Simulation summary

We ran PET-OMat-S (machine-learned potential) on Fe₃Ir (space group Pmmn, No. 59) (remark: without LO-TO splitting) and found that its highest phonon wavenumber at q = 0 (without LO–TO splitting) is 243 cm-1.

We ran SevenNet-l3i5 (machine-learned potential) on TiNbO4 (space group I41md) (remark: without LO-TO splitting) and found that its highest phonon wavenumber at q = 0 (without LO–TO splitting) is 580 cm-1.

When Ag₁₃In₂ (space group P-1, No. 2) is calculated with PET-OMAD-S (machine-learned potential) (remark: without LO-TO splitting), the highest phonon wavenumber at q = 0 (without LO–TO splitting) is 164 cm-1.

When Mg₅Pt₆In (space group Immm, No. 71) is calculated with SevenNet-l3i5 (machine-learned potential) (remark: without LO-TO splitting), the highest phonon wavenumber at q = 0 (without LO–TO splitting) is 296 cm-1.

We ran EAM (force field) on MgZrPdCu (space group F-43m) (remark: without LO-TO splitting) and found that its highest phonon wavenumber at q = 0 (without LO–TO splitting) is 310 cm-1.

When SnPt₂Se₆ (space group P-31m, No. 162) is calculated with rev-vdW-DF2 (remark: without LO-TO splitting), the highest phonon wavenumber at q = 0 (without LO–TO splitting) is 225 cm-1.

When MgAg₂Cu (space group I-4m2, No. 119) is calculated with PET-OMat-S (machine-learned potential) (remark: without LO-TO splitting), the highest phonon wavenumber at q = 0 (without LO–TO splitting) is 241 cm-1.

When Pt₂AuCu (space group R-3m, No. 166) is calculated with PBEsol (remark: without LO-TO splitting), the highest phonon wavenumber at q = 0 (without LO–TO splitting) is 247 cm-1.

We ran PBEsol on ordered TaW₀.₈Mo₀.₂ (space group P4/mmm, No. 123) (remark: without LO-TO splitting) and found that its highest phonon wavenumber at q = 0 (without LO–TO splitting) is 231 cm-1.

When Ir₂CoZn (space group I-4m2, No. 119) is calculated with PBEsol (remark: without LO-TO splitting), the highest phonon wavenumber at q = 0 (without LO–TO splitting) is 245 cm-1.

We ran PET-MAD-S 1.6 (machine-learned potential) on Ti₄SbN₂S (space group P-6m2, No. 187) (remark: without LO-TO splitting) and found that its highest phonon wavenumber at q = 0 (without LO–TO splitting) is 521 cm-1.

We ran LDA on CaBi2O4 (space group R-3m) (remark: without LO-TO splitting) and found that its highest phonon wavenumber at q = 0 (without LO–TO splitting) is 670 cm-1.

We ran PET-OMAD-S (machine-learned potential) on Ta₃Al₂ (space group P4/mbm, No. 127) (remark: without LO-TO splitting) and found that its highest phonon wavenumber at q = 0 (without LO–TO splitting) is 486 cm-1.

We ran PET-OMat-S (machine-learned potential) on Mn3Fe5 (space group R-3m) (remark: not the ground state; without LO-TO splitting) and found that its highest phonon wavenumber at q = 0 (without LO–TO splitting) is 241 cm-1.

When La₄N₂O₃ (space group C2/m, No. 12) is calculated with PBEsol (remark: without LO-TO splitting), the highest phonon wavenumber at q = 0 (without LO–TO splitting) is 569 cm-1.

When Mg₂MnI₆ (space group P-31m, No. 162) is calculated with rVV10 (remark: without LO-TO splitting), the highest phonon wavenumber at q = 0 (without LO–TO splitting) is 228 cm-1.

We ran PET-MAD-S 1.6 (machine-learned potential) on Ag₂TeI₄ (space group I4/m, No. 87) (remark: without LO-TO splitting) and found that its highest phonon wavenumber at q = 0 (without LO–TO splitting) is 129 cm-1.

When TiCoSn (space group P63/mmc) is calculated with PBEsol (remark: without LO-TO splitting), the highest phonon wavenumber at q = 0 (without LO–TO splitting) is 308 cm-1.

When ordered Ba₂Si₀.₅Ge₀.₅ (space group R-3m, No. 166) is calculated with PBEsol (remark: without LO-TO splitting), the highest phonon wavenumber at q = 0 (without LO–TO splitting) is 184 cm-1.

When ZnSnO3 (space group Pnc2) is calculated with rigid-ion Morse (force field) (remark: without LO-TO splitting), the highest phonon wavenumber at q = 0 (without LO–TO splitting) is 801 cm-1.

We ran PET-OMAD-S (machine-learned potential) on Al₃BP₃As (space group Pmm2, No. 25) (remark: without LO-TO splitting) and found that its highest phonon wavenumber at q = 0 (without LO–TO splitting) is 620 cm-1.

We ran PBEsol on Y5AsSb4 (space group I4/mmm) (remark: without LO-TO splitting) and found that its highest phonon wavenumber at q = 0 (without LO–TO splitting) is 196 cm-1.

We ran EAM (force field) on Ti₂PtNiAl₂ (space group P-6m2, No. 187) (remark: without LO-TO splitting) and found that its highest phonon wavenumber at q = 0 (without LO–TO splitting) is 319 cm-1.

We ran PBEsol on Ni₂CuAl (space group Pmmm, No. 47) (remark: without LO-TO splitting) and found that its highest phonon wavenumber at q = 0 (without LO–TO splitting) is 335 cm-1.

When Ti₅CrN₆ (space group C2/m, No. 12) is calculated with PBEsol (remark: not the ground state; without LO-TO splitting), the highest phonon wavenumber at q = 0 (without LO–TO splitting) is 619 cm-1.

We ran PET-OMat-S (machine-learned potential) on Ba2Mg6In (space group C2/m) (remark: without LO-TO splitting) and found that its highest phonon wavenumber at q = 0 (without LO–TO splitting) is 246 cm-1.

We ran PBEsol on VRuRhZn (space group F-43m, No. 216) (remark: without LO-TO splitting) and found that its highest phonon wavenumber at q = 0 (without LO–TO splitting) is 238 cm-1.

When Ag2ZnF5 (space group Cmcm) is calculated with PBEsol (remark: without LO-TO splitting), the highest phonon wavenumber at q = 0 (without LO–TO splitting) is 449 cm-1.

When HfAuIn (space group P-6m2, No. 187) is calculated with MACE-MPA-0 (machine-learned potential) (remark: without LO-TO splitting), the highest phonon wavenumber at q = 0 (without LO–TO splitting) is 183 cm-1.

We ran PBEsol on WMo₁₀ (space group C2/m, No. 12) (remark: without LO-TO splitting) and found that its highest phonon wavenumber at q = 0 (without LO–TO splitting) is 264 cm-1.

When Ta₆Mo₅Co (space group Immm, No. 71) is calculated with PBEsol (remark: without LO-TO splitting), the highest phonon wavenumber at q = 0 (without LO–TO splitting) is 258 cm-1.

When NiCu₂Al (space group R3m, No. 160) is calculated with EAM (force field) (remark: doubtful: it relaxed to a cell whose proportions differ from the given one's by over 8%; without LO-TO splitting), the highest phonon wavenumber at q = 0 (without LO–TO splitting) is 285 cm-1.